Calculated properties

| Compound | System | Method | Remark | Result |
|---|---|---|---|---|
| non-crystalline Al2O3 | reaction Al-O + H2 → Al-H + H-O of one molecule with one Al-O bond, local geometry of one bond selected for a low transition state: length 1.72 Å, Al–O–Al angles involving it 127° and 148°, 4 O nearest neighbours at the attacked Al, 3 Al at the leaving O | r2SCAN+rVV10 | barely checked against measurements; a learned potential made the glass; other bonds change too; probably about 0.2 eV too low, to judge by coupled cluster on molecules; the search is unsure in glasses with a metal; the attacked bond doesn't fully break; a higher saddle may lie on the way | transition-state energy above the molecule's lowest state beside the bond 0.72 eV |
| m-zirconium dioxide | point defect Cr_{Zr} | HSE06 | this method missed its lab check | maximum stable charge state, q_max 2 e; lower end of the stable charge-state range -2 e |